crystal; case; method; remark; result
amorphous InGaZnO4 cooled from the melt at 270 K/ps; "O atom (bonded to 2 In and 1 Ga; 2.88 Å from the defect) at interstitial H (charge -1; as a hydroxyl; nearest metals Zn at 2.4 Å, Ga at 2.4 Å, Ga at 2.8 Å, Ga at 3.4 Å and Ga at 3.6 Å)"; HSE06 on r²SCAN geometries; "such values missed their lab check; a learned potential made the glass; metals trap two of the electrons, and in HSE06 such forms are almost never as stable as charge +1; includes a lasting rearrangement of the glass"; NQCC C_Q for ¹⁷O 6.22 MHz
initially bare Ge(100), with buckled dimers (p(2×2)), after adsorbing 3.1 H per nm²; 1.28 nm² cell; r²SCAN+rVV10; this method missed its lab check on level shifts; vacuum-level shift ΔE_vac from the unmodified surface, with the slab-interior potential as reference -0.06 eV
bare α-quartz SiO2(0001), closed by siloxane bridges; "band of the symmetric C-H stretch of CH3 bonded to N (the lower in wavenumber of 2 such; 2 modes per cell) at the reacting site after the step Hf(NEtMe)4 → Hf(NEtMe)3* + NEtMe*, computational cell 1.4 nm² in area"; r²SCAN+rVV10; "such values missed their lab check in r2SCAN+rVV10; the product may have lower forms"; "intensity-weighted mean harmonic frequency 2928 1/cm; anharmonic wavenumber estimated from a Morse potential 2790 1/cm; harmonic frequency with H replaced by D 2101 1/cm"
reaction Ru(cymene)(chd)* → Ru(cyclo[C(CH(CH3)2)CHCHC(CH2)CHCH])(chd)* + H* on Ru(0001) precovered with 5.7 NH per nm²; 1.59 nm² cell, chd: 1,3-cyclohexadiene, cymene: p-cymene; r²SCAN+rVV10//rev-vdW-DF2; "the same calculation in rev-vdW-DF2 missed its lab check on clean surfaces' barriers; any barrier to entering the layer is left out"; transition-state energy relative to the gas-phase reactant -0.87 eV